First-principles data

Crystal  Space group  System  Method  Remark  Surface energy [J/m²]
BiMg₂O₆P  Cmcm  (111) surface plane  r2SCAN+rVV10  -  1.15
Ga₆Ni₆Li  Immm  (110) surface plane, spin-paired calculation  r2SCAN  -  1.63
Al₂VTi₃N₂  P3m1  (101̄1) surface plane  r2SCAN  -  2.02
Rh₃Fe₄  C2/m  (010) surface plane  r2SCAN  -  2.28
wolframite-type MoMgO₄  -  (010) surface plane  r2SCAN+U  -  0.59
Bi₁₁AsF₃₆  C2  (312̄) surface plane  r2SCAN  perhaps lowered by a distortion  0.39
Bi₃LaTe₆  P2₁/m  (101̄) surface plane  r2SCAN  -  0.18
B2 TlLa  -  (221) surface plane  r2SCAN  -  0.81